Computed values

With HSEsol, we obtain for Hf2Mn3Fe (R-3m, No. 166) (+2% [0001] uniaxial strain) a calculated band gap of 0.0 eV.
With HSE06, we obtain for PbSnSSe (P2/m) (-1.5% uniaxial strain along [100], other dimensions held) a calculated band gap of 0.0 eV.